Calculated properties

| Crystal | Space group | Theory | Result |
|---|---|---|---|
| CuLuTe4Zn2 | R3m | an optimally tuned hybrid (PBE-based) | tuned fraction of short-range exact exchange 38.7 %; spread of the Wannier function used for tuning 3.21 Å² |
| Th2SBr2 | R-3m | r2SCAN+rVV10 | G 15 GPa; Young's modulus 39 GPa |